First-principles data

At the r²SCAN level, Ti7In3 [C2/m] shows an elastic constant C44 of 81.7 GPa, an elastic constant C55 of 30.7 GPa, an elastic constant C66 of 74.7 GPa, an elastic constant C15 of 23.9 GPa, an elastic constant C25 of -7.9 GPa and an elastic constant C35 of -18.7 GPa.

According to r²SCAN, HfCu4Zn5 [P4/mmm] has an elastic constant C11 of 139 GPa, an elastic constant C12 of 130 GPa, an elastic constant C13 of 120 GPa, an elastic constant C33 of 148 GPa, an elastic constant C44 of 91.2 GPa and an elastic constant C66 of 91.8 GPa.

According to r²SCAN, ScHfAl4 [F-43m, cubic] has an elastic constant C11 of 253 GPa, an elastic constant C12 of 41.3 GPa and an elastic constant C44 of 91.1 GPa.

According to r²SCAN, MnRuRhSi [F-43m, cubic] has an elastic constant C11 of 384 GPa, an elastic constant C12 of 168 GPa and an elastic constant C44 of 122 GPa.

According to r2SCAN+rVV10, monoclinic K2TeBr6 has an elastic constant C46 of 1.4 GPa.

At the r2SCAN+rVV10 level, Ba2AuAs2 [C2/m] shows an elastic constant C11 of 84.6 GPa, an elastic constant C12 of 26.9 GPa, an elastic constant C13 of 34.0 GPa, an elastic constant C22 of 103 GPa, an elastic constant C23 of 33.4 GPa and an elastic constant C33 of 78.3 GPa.

At the r²SCAN level, KBi(NO3)Cl3 [P2_1/c, monoclinic] shows an elastic constant C11 of 31.5 GPa, an elastic constant C12 of 14.0 GPa, an elastic constant C13 of 11.1 GPa, an elastic constant C22 of 25.5 GPa, an elastic constant C23 of 15.7 GPa and an elastic constant C33 of 40.6 GPa.

According to r²SCAN, La2Ni3Zn2 [C2/m, monoclinic] has an elastic constant C44 of 19.5 GPa, an elastic constant C55 of 36.7 GPa, an elastic constant C66 of 6.5 GPa, an elastic constant C15 of 10.7 GPa, an elastic constant C25 of -6.0 GPa and an elastic constant C35 of -17.8 GPa.